Calculated properties

At the PBE+D3(BJ) level, ordered WS1.5Te0.5 (R3m) shows a unit cell dimension a of 3.238 Å and a unit cell dimension c of 37.58 Å.